Simulation summary

InGaAlSb3 in P3m1 by SevenNet-l3i5 (machine-learned potential) -> c44 13.16 GPa
In2NP in P3m1 by MACE-MPA-0 (machine-learned potential) -> c44 21.49 GPa, Poisson's ratio (Voigt–Reuss–Hill average) 0.344, empirically predicted hardness H_V 4.351 GPa, polycrystalline longitudinal sound velocity 4.675 km/s, transverse sound velocity v_t of the polycrystalline aggregate 2.282 km/s, θ_D from the mean sound velocity 278.4 K
WTa3 in P4/mmm by PET-OMat-S (machine-learned potential) -> c44 37.47 GPa, Poisson's ratio (Voigt–Reuss–Hill average) 0.408, polycrystalline longitudinal sound velocity 3.901 km/s, transverse sound velocity v_t of the polycrystalline aggregate 1.534 km/s, θ_D from the mean sound velocity 198.9 K
HfZr2CN2 in P3m1 by PET-OMat-S (machine-learned potential) -> c44 158.5 GPa, Poisson's ratio (Voigt–Reuss–Hill average) 0.241, polycrystalline longitudinal sound velocity 6.870 km/s, transverse sound velocity v_t of the polycrystalline aggregate 4.014 km/s, θ_D from the mean sound velocity 574.1 K
CdZnGe2O6 in R3 by MACE-MPA-0 (machine-learned potential) -> c44 18.54 GPa, Poisson's ratio (Voigt–Reuss–Hill average) 0.307, polycrystalline longitudinal sound velocity 4.962 km/s, transverse sound velocity v_t of the polycrystalline aggregate 2.618 km/s, θ_D from the mean sound velocity 390.2 K
InAlNSb in R3m by PET-MAD-S 1.6 (machine-learned potential) -> c44 23.72 GPa, Poisson's ratio (Voigt–Reuss–Hill average) 0.332, polycrystalline longitudinal sound velocity 4.395 km/s, transverse sound velocity v_t of the polycrystalline aggregate 2.203 km/s, θ_D from the mean sound velocity 264.3 K
MoRe2O9 in P4/mmm by MACE-MPA-0 (machine-learned potential) -> c44 59.34 GPa, Poisson's ratio (Voigt–Reuss–Hill average) 0.272, polycrystalline longitudinal sound velocity 7.621 km/s, transverse sound velocity v_t of the polycrystalline aggregate 4.264 km/s, θ_D from the mean sound velocity 588.5 K
Co6Pd in P-3m1 by PET-OMat-S (machine-learned potential) -> c44 71.38 GPa